Q: What does DFT (PBEsol) give for CuZr3N4 [I4/mmm]?
A: The heat of formation is -1.36 eV per atom.